Calculated properties

N_O in a-InGaZnO4, on O site, pre-defect bond distances to Ga/In/In = 1.82/2.10/2.11 Å
functional: DFT-r2SCAN
remark: a learned potential made the glass; not checked against measurements, and a related check on crystals missed; a single hole may be bound too weakly; one site in one model; in a larger cell the conduction band may take its electrons
effective two-electron correlation energy (U_eff): 1.41 eV